Simulation summary

| Compound | Symmetry | Functional | Calculated largest eigenvalue gap in the neighborhood of the Fermi level [eV] | Calculated energy separation between the highest filled and lowest empty states [eV] |
|---|---|---|---|---|
| rhombohedral Y₃ScO₆ | R3̄, #148 | AM05 | 4.666 | 4.666 |